Simulation summary

| formula | space group | functional | density of states within about 0.2 eV of the Fermi level [states/eV per atom] | mean Fermi velocity [10⁵ m/s] |
|---|---|---|---|---|
| AgSc2 | I4/mmm | r2SCAN | 1.708 | 2.232 |